Simulation summary

Within PBEsol, Y/P-codoped Hf0.5Zr0.5O2 in the antipolar Pbca phase, 6.25 cation% Y and 6.25 cation% P (fully relaxed, single Hf14Zr14Y2P2O64 SQS) (remark: not checked against measurements) is found to have a total energy relative to the ferroelectric orthorhombic phase (Pca21) of 16.8 meV per formula unit.
The etch step (*Ge)SiH2Cl + HCl(g) → *GeH + SiH2Cl2(g) (HCl breaking the last Si-Ge back bond) on H-Ge(111) surface with each top Ge atom singly terminated (1.25 nm² slab model) was studied in r2SCAN+rVV10, where its Si-Cl distance at the transition state (a bond that the reaction forms) equals 2.72 Å, its Ge-H distance at the transition state (a bond that the reaction forms) equals 1.81 Å, its scissile Cl–H bond length in the transition structure equals 1.84 Å, its scissile Si–Ge bond length in the transition structure equals 2.70 Å and its transition-state imaginary frequency ν‡ (lower limit) equals 527 cm^-1.
An ordered monolayer of the carboxylic acid C13H23F3O2 (R-COOH → RCOO* + ½ H2, R = 12,12,12-trifluorododecyl) on bare Al(111) (4.15 molecules per nm², 2 per cell) was studied in optB88-vdW on rev-vdW-DF2 geometries (remark: this kind of calculation missed its lab check; such changes were mostly too negative; noisy by about 0.05 eV; a thicker slab binds a little more weakly), where its work function change upon coating equals -0.22 eV.
C_B in h-boron nitride (space group P63/mmc) (spin-polarized, total moment 1 μB at charge state 0 and 0 μB at charge state -1) was studied in HISS (remark: such barriers missed their lab check, and real ones can be far lower), where its classical electron capture barrier at charge 0 from the configuration coordinate diagram equals 0.09 eV and its Marcus activation energy for electron capture by the defect in charge state 0 equals 0.10 eV.
Within HISS, a regular Ge-O bond near the interface of GeO2 on Ge(001) (1.4 Å into the amorphous GeO2 from interface 1, total charge 0, reaction: Ge-O + H2 → Ge-H + H-O) (remark: one path at one site in one model; may include a change elsewhere in the stack; not checked against measurements) is found to have an EIS relative to neutral site + H2(g) of 0.15 eV, an apparent reaction barrier measured from the isolated neutral site and gaseous H2 of 1.81 eV and a final-state energy on the reaction path, measured from the unreacted neutral site and isolated H2 of -0.15 eV.
Within DD-r2SCAN, the Al_Si-B_Si complex in 4H-silicon carbide (energetically preferred configuration in each charge state) (remark: not checked against measurements) is found to have an Ω_rel at q = 0 of 0.0 Å^3, a strain derivative of the formation energy in charge state 0 under tensile biaxial strain in the (001) plane of -1 meV/%, a strain sensitivity of the defect formation energy under [100] uniaxial tensile stress, signed minimum over orientations (q = 0) of -5 meV/% and a strain derivative of the defect formation energy for uniaxial stress along [100] (tensile strain positive), charge state 0, maximum over defect orientations of 2 meV/%.
Brittle cleavage on a (001) plane containing an interstitial carbon layer in MoSi2 (molybdenum disilicide) (space group I4/mmm) (C11b structure, 2.44 C per nm² or 1 per 4 primitive cells of the plane, charge-neutral cell, cleaved between atomic planes 1.33 Å apart, Si-terminated on both sides, C at the relaxed surface after cleavage) was studied in r2SCAN, where its vacuum work function (of the face with C) equals 4.52 eV.
In2O3 (Ia-3) with Ta on 1.56% of the In sites (4.8×10²⁰ cm⁻³) (periodic array of neutral dopants, site beside 6 O, at the undoped r2SCAN lattice, site symmetry 2, no spin-orbit coupling) was studied in TASK on r2SCAN geometries (remark: not checked against measurements; another form is close in energy, and other methods may prefer it), where its free-electron density normalized to the dopant density (n/N_dop) equals 2.
The N_O-N_O complex in hexagonal lanthana (charge +1, spin 1/2, on the O site with 6 La at a mean 2.73 Å and the O site with 4 La at a mean 2.39 Å, about Cs symmetry, nucleus: N with 1 N at 1.36 Å and 6 La at 2.65 to 2.94 Å, part of the defect and with the most spin) was studied in PBEsol on HSE06 geometries (remark: this charge is never the stable one), where its isotropic hyperfine parameter A_iso of ¹⁴N equals 7.66 MHz, its ¹⁴N dipolar HFCC A_dip (A∥ = A_iso + 2A_dip) equals 19.4 MHz, its CQ(¹⁴N) equals -2.96 MHz and its Voronoi atomic spin population ρ equals 0.427 electrons.
the gas-phase abstraction MoH2Cp2 + F → MoHCp2 + HF was studied in transition-state theory with Eckart tunneling on r2SCAN-D4//ωB97X-D3(BJ) (remark: not checked against measurements; in ωB97M-V at 300 °C it's limited by collisions, so only an upper bound; overstated, as the saddle lies below the reactants), where its common logarithm of the high-pressure limiting rate coefficient in cm³ molecule⁻¹ s⁻¹ at 100 °C equals -9.3, its common logarithm of the high-pressure limiting rate coefficient in cm³ molecule⁻¹ s⁻¹ at 200 °C equals -9.2, its common logarithm of the high-pressure limiting rate coefficient in cm³ molecule⁻¹ s⁻¹ at 300 °C equals -9.2 and its common logarithm of the high-pressure limiting rate coefficient in cm³ molecule⁻¹ s⁻¹ at 400 °C equals -9.1.
the reaction MoCl4* + SiI3* → MoCl3* + SiClI3* on the Si-terminated Mo5Si3(110) surface was studied in harmonic transition-state theory on RPBE//rev-vdW-DF2 (remark: a bond is so stretched that an adsorbate may be little more than its pieces; close to its periodic image, so may depend on the cell's size; the barrier may be far too high, as the path may not begin at the reactant's lowest pose; the path may not begin at the reactant's pose; only an estimate, as no saddle converged; further bonds break past the saddle), where its log10(kf/s⁻¹) at 200 °C, per site at unit coverages equals -4.8, its log10(kf/s⁻¹) at 300 °C, per site at unit coverages equals -1.5 and its log10(kf/s⁻¹) at 400 °C, per site at unit coverages equals 0.8.
The etch step (*Si)2SiCl2 + F(g) → (*Si)SiCl2F + *Si• (F• breaking the Si-Si back bond; once the site has reacted with 1 Cl2) on Si(100) 2×1 with both atoms of every dimer bearing one Cl (A = 1.18 nm² per surface cell) was studied in HSE06-D3(BJ)//r2SCAN+rVV10 with a ωB97M-V cluster correction (remark: not checked against measurements; includes the strain of a crowded layer; the path was followed in a higher electronic state), where its reaction energy with the separated reactants as the zero of energy equals -4.79 eV.
Within LAK on r2SCAN geometries, heavily arsenic-doped ZnTe (F-43m, 1.1×10²¹ dopant atoms/cm³ on 6.25% of the tellurium sites) (neutral dopants in a periodic supercell, lattice constants fixed at the undoped r2SCAN+rVV10 values, without SOC) (remark: the same calculation in HSE06 missed its lab check) is found to have a computed doping-induced change in the separation of the host-like conduction and valence band edges of -0.100 eV.
Within PBEsol on HSE06 geometries, the Mg_In-N_O complex in bixbyite indium(III) oxide (space group Ia-3) (charge +2, spin 1, on the In site with 6 O at a mean 2.19 Å, about C1 symmetry, nucleus: O with 4 In at 2.16 to 2.23 Å, 2.84 Å from the atom with the most spin) is found to have a ¹⁷O Fermi contact term of -4.30 MHz, a ¹⁷O dipolar hyperfine coupling T (A∥ = a_iso + 2T) of -2.16 MHz, a CQ(¹⁷O) of -1.02 MHz and a Voronoi atomic spin population ρ of 0.040 electrons.
Within r2SCAN+rVV10 with HSE06 band edges, F_Se in rhombohedral bismuth(III) selenide (6c Wyckoff site, 3 Bi neighbors, mean distance 2.85 Å) (remark: a further charge may be stable; this method missed its lab check) is found to have an upper limit of the stable charge-state range of 1 e and a lowest stable charge state q of 0.00 e.
The substitutional-interstitial Mn-N pair (Mn on the Co site) in Co (cobalt) (space group Fm-3m) (supercell of 108 sites, pair distance 1.91 Å, 4 shared host neighbours, N with 5 neighbouring Co) was studied in r2SCAN (remark: not checked against measurements; r2SCAN overstates cobalt's moment; the functionals find different magnetic states), where its Eb (positive if bound) equals 0.325 eV.